DFT results

When atomic P adlayer on the Al/Cu-terminated θ-CuAl2(101) surface (1.41 nm² cell) is calculated with optB88-vdW//rev-vdW-DF2 (remark: not checked against measurements; the surface itself rearranges; may be far too high, as forms that rebuild the surface were set aside), the average formation energy per adsorbate at a coverage of 10.7 nm⁻², relative to gas-phase PH3 and H2 is -0.64 eV and the average formation energy per adsorbate at a coverage of 12.8 nm⁻², relative to gas-phase PH3 and H2 is -0.55 eV.